Calculated properties

We ran r²SCAN+rVV10 on RbInGe₂Br₈ (P1̄, no. 2) and found that its enthalpy of formation is -0.9 eV/atom.